| compound | symmetry | case | functional | remark | result |
|---|---|---|---|---|---|
| MgCdZnSeS2 | C2 | - | GGA-PBEsol | - | mean electron effective mass 0.16 electron masses |
| In<sub>2</sub>SeBr<sub>6</sub> | I4/m | - | r2SCAN+rVV10 | doubtful: it includes the strain energy of another functional's geometry | formation energy -0.63 eV per atom |
| Al<sub>5</sub>C<sub>3</sub>N | P6<sub>3</sub>mc | -1% biaxial strain in the (0001) plane | GGA-PBEsol | - | energy relative to the unstrained cell 3.141 meV/atom; mean in-plane stress, positive in tension -4.535 GPa |
| ScZr3 | P-6m2 | - | r²SCAN | - | density 5.579 g/cm³; mean distance to the nearest neighbour 3.176 Å; lattice constant a 3.263 Å; lattice constant c 10.29 Å; mean distance from the Sc site to its 12 nearest neighbours 3.237 Å |
| MgPtO3 | R3c | - | optB86b-vdW | - | mean electron effective mass 2.02 electron masses |
| Al<sub>3</sub>PAsSb | Cm | - | r²SCAN | - | calculated band gap 1.16 eV |
| Zn<sub>2</sub>Cd<sub>2</sub>MgS<sub>5</sub> | Imm2 | - | r²SCAN | - | volume 22.4 Å³ per atom |
| Zn<sub>4</sub>O<sub>3</sub>S | I-42m | at 8 GPa | optB88-vdW | - | volume 13.2 Å³ per atom |
| calcium metaplumbate (CaPbO<sub>3</sub>) | R-3 | on the lattice of CaSnO3 | TM | - | calculated smallest direct gap 2.221 eV |
| BaPd2Au | R-3m | - | SCAN | - | density of states within about 0.2 eV of the Fermi level 0.342 states/eV per atom; mean Fermi velocity 8.284 10⁵ m/s |
| NiHg | Pm-3m | - | PET-OMat-S (machine-learned potential) | - | formation energy 0.23 eV per atom |
| TiCs<sub>2</sub>I<sub>2</sub>Br<sub>4</sub> | I4/mmm | - | PET-OMAD-S+D3(BJ) (machine-learned potential) | - | volume 32.6 Å³ per atom |
| BaW2S6 | C2/m | - | r²SCAN | - | calculated band gap 0.78 eV |
| SnSi<sub>4</sub>Ge<sub>2</sub>C | Pm | +1% biaxial strain in the (001) plane | PET-OMAD-S (machine-learned potential) | - | lowest optical phonon at the zone centre (negative if imaginary) 65.31 cm⁻¹ |
| VMg<sub>3</sub>O<sub>4</sub> | P2/c | -3.6% biaxial strain in the (100) plane | r2SCAN0 | - | calculated smallest direct gap 5.191 eV; largest spin moment on one atom 2.589 μB |
| RhBa<sub>4</sub>AsBrCl | P2/m | +1% uniaxial strain along [010] | r²SCAN | - | lattice constant a 7.992 Å; lattice constant b 4.684 Å; lattice constant c 8.174 Å; density 4.842 g/cm³; mean distance to the nearest neighbour 3.192 Å; shortest distance from Rh to its first shell of neighbours 3.052 Å |
| TiIrRhPt | Pmmm | - | GGA-PBEsol | - | transverse speed of sound in a polycrystal 3.320 km/s; elastic Debye temperature 453.8 K |
| Cd<sub>3</sub>MgTe<sub>3</sub>S | Cm | - | evGW@r2SCAN | - | calculated band gap 2.28 eV |
| Mn2InGa | P4/mmm | - | r²SCAN | doubtful | formation energy -0.08 eV per atom |
| Zn<sub>3</sub>Hg<sub>2</sub>MgTe<sub>6</sub> | P3m1 | -2.4% uniaxial strain along [0001] | HSE | - | mean transverse strain 0.642 % |
| ZnZr<sub>2</sub>Sc | I-4m2 | - | r²SCAN | - | volume 20.6 Å³ per atom |
| Y<sub>2</sub>SiSe | P4/mmm | - | r²SCAN | - | density of states within about 0.2 eV of the Fermi level 0.180 states/eV per atom; mean Fermi velocity 5.687 10⁵ m/s; Drude plasma energy (mean over directions) 2.775 eV; Drude plasma energy (in the basal plane) 2.741 eV; Drude plasma energy (along c) 2.841 eV; resistivity times mean free path, ρλ (mean over directions) 40.94 10⁻¹⁶ Ω m² |
| SrEuCu2As2 | P-3m1 | on the lattice of SrCaCu2As2 | r²SCAN | - | lowest optical phonon at the zone centre (negative if imaginary) 89.46 cm⁻¹ |
| Rb4STe | R-3m | - | HSE | - | calculated smallest direct gap 2.672 eV |